pyrochlore yttrium dititanate
functional: DFT-r2SCAN
theoretical Kane energy of the transition across the least direct gap: 1.78 eV

CsNa₂NbSe₄ (space group I-42m)
functional: DFT-HSE06
theoretical band gap: 2.53 eV

SrLu2Po4 (space group P2/m)
functional: DFT-HSE06
theoretical least direct gap: 1.07 eV

Ba2HgMoO6 (space group Fm-3m)
functional: a calculation of effective masses (r2SCAN on HSE06's structure, without spin-orbit coupling)
hole mass in the lightest direction: 0.65 mₑ
hole mass in the heaviest direction: 0.65 mₑ
holes' distance to the next band at their edge: 0.00 eV
electrons' least distance to the next band, among the states near their edge: 0.11 eV
holes' least distance to the next band, among the states near their edge: 0.00 eV

Li₂MgCd (space group Fm-3m)
functional: DFT-r2SCAN
net moment: 0.00 μB per atom

CsAu₃ (space group R-3m)
functional: DFT-r2SCAN
net moment: 0.00 μB per atom

CoNi₃P₁₂ (space group R-3)
functional: DFT-r2SCAN
volume: 14.7 Å³ per atom

LuTiO₃Cl (space group C2/m)
functional: DFT-HSE06
theoretical band gap: 4.85 eV

sulfuryl dichloride (space group Fdd2)
functional: DFT-HSE06
theoretical band gap: 5.22 eV

Cs2TeO3 (space group P-3)
functional: DFT-r2SCAN
electronic permittivity by r2SCAN: 2.80

Cd₉Te₈Cl₂ (space group C2)
functional: r2SCAN+rVV10
net moment: 0.00 μB per atom

Li₂Sb (space group P-62m)
functional: DFT-r2SCAN
energy of formation: -0.67 eV per atom

MoMnRh2 (space group P4/mmm)
functional: DFT-r2SCAN
root-mean-square Fermi velocity: 4.92 10⁵ m/s

BiCdI₂ (space group R-3m)
functional: rev-vdW-DF2
volume: 36.8 Å³ per atom

Zr2N2Se (space group P63/mmc)
functional: DFT-r2SCAN
hole mass in the heaviest direction: 0.61 mₑ
holes' distance to the next band at their edge: 0.22 eV
electrons' least distance to the next band, among the states near their edge: 0.39 eV
holes' least distance to the next band, among the states near their edge: 0.14 eV
distance from the electrons' edge to the other spin's: 0.00 eV
distance from the holes' edge to the other spin's: 0.00 eV

CaZnNF (space group R-3m)
functional: Slack's formula on r2SCAN's elastic constants
lattice thermal conductivity at 300 K by Slack's formula: 11.8 W/(m K)